Computed values

rock-salt lead selenide, substitutional Ca impurity at the Pb site, 1 of 16 replaced by PET-OMat-S (machine-learned potential) => energy of substitution -2.81 eV
Ti2In [I4/mmm], Ag substituting for In, 1 in 9 by PET-OMat-S (machine-learned potential) => energy of substitution 0.51 eV